Ti2N [P42/mnm], Nb migration by the interstitial mechanism / DFT-r2SCAN / magnetic moment of Nb (in the lowest state): 0 μB / relaxation volume (in the lowest state): 13.7 Å³ / shortest Nb-N distance (in the lowest state): 2.10 Å